Simulation summary

bare (110)-oriented molybdenum surface, surface Mo atom (bonded to 10 Mo, and to Ga and Cl of the adsorbate; 0.1 Å above the adsorbate-free surface's top heavy atom) beside reacted GaCl3 (split into Ga (on Mo) and 3 × Cl (on Mo)), adsorbed at a surface density of 0.89 × 10¹⁴ per cm² by RPBE ΔSCF on r2SCAN+rVV10 geometries (remark: its lab check passed, but had no case like this; other products may be lower) => Mo 3d5/2 BE (vs. E_F, one-point calibration to experiment) 227.71 eV, XPS chemical shift of Mo 3d5/2 from the substrate component -0.19 eV